Simulation summary

MnFeLaSi2 (space group I-4m2, #119) was studied in PBEsol, where its net spin moment equals 0.5 Bohr magnetons per atom.